AlAs (F-43m), in shear on (110) along [1-10], other stresses relaxed by RPBE -> true shear stress (at 21% shear strain) 4.92 GPa, true shear stress (at 24.5% shear strain) 5.47 GPa, true shear stress (at 28% shear strain) 5.94 GPa, true shear stress (at 31.5% shear strain) 6.33 GPa, true shear stress (at 35% shear strain) 6.50 GPa, true shear stress (at 38.5% shear strain) 6.57 GPa
TiO$_{2}$ (titania) (P4$_{2}$/mnm), rutile-type structure, in shear on (110) along [001], other stresses relaxed by r2SCAN (remark: past the first instability in r2SCAN) -> true shear stress (at 3.5% shear strain) 4.48 GPa, true shear stress (at 7% shear strain) 8.87 GPa, true shear stress (at 10.5% shear strain) 13.1 GPa, true shear stress (at 14% shear strain) 17.0 GPa, true shear stress (at 17.5% shear strain) 20.2 GPa, true shear stress (at 21% shear strain) 22.5 GPa
InAs (indium(III) arsenide) (F$\bar{4}$3m), in shear on (111) along [1-10], other stresses relaxed by r2SCAN -> true shear stress (at 1.4% shear strain) 0.32 GPa, true shear stress (at 3.5% shear strain) 0.78 GPa, true shear stress (at 7% shear strain) 1.54 GPa, true shear stress (at 10.5% shear strain) 2.23 GPa, true shear stress (at 14% shear strain) 2.84 GPa, true shear stress (at 17.5% shear strain) 3.34 GPa
AlP (aluminium phosphide) (F$\bar{4}$3m), in shear on (111) along [11-2], other stresses relaxed by RPBE -> true shear stress (at 1.4% shear strain) 0.53 GPa, true shear stress (at 3.5% shear strain) 1.27 GPa, true shear stress (at 7% shear strain) 2.40 GPa, true shear stress (at 10.5% shear strain) 3.36 GPa, true shear stress (at 14% shear strain) 4.19 GPa, true shear stress (at 17.5% shear strain) 4.88 GPa